Simulation summary

At the B1WC level, ordered Mg0.5Zn0.25Cd0.25Te (Pm) (+2.4% biaxial strain parallel to (001)) shows a computed smallest direct gap of 2.108 eV.
At the MACE-MPA-0 (machine-learned potential) level, CuAgIn2Se2Te2 (P1) (+1.5% shear deformation between [010] and [100]) shows a lowest optical phonon at the zone centre (negative if imaginary) of 39.94 cm⁻¹.
According to HSE, ordered Zn0.5Cd0.5Te (Pmc2_1) has a computed smallest direct gap of 1.818 eV.
According to r²SCAN, Al2B (R-3m) has a resistivity times mean free path, ρλ (along c) of 7.537 10⁻¹⁶ Ω m².
At the LDA level, Cr2Fe (Cmcm) shows a net magnetic moment of 0.48 μB/atom.
At the HISS+SOC level, K2AuBr2Cl2 (Cmmm) shows a density of states within about 0.2 eV of the Fermi level of 0.439 states/eV per atom.
According to HSE, CaNiF6 (R-3) has a computed smallest direct gap of 4.404 eV.
According to WC+SOC, NbRuMo4 (Cmmm) has a density of states within about 0.2 eV of the Fermi level of 0.895 states/eV per atom.